Computed values

With PBE perturbation theory for the electronic part and Born charges, with r2SCAN-D4 force constants, we obtain for TON-type SiO2 with 8 CF2 bridges a static permittivity of 3.85.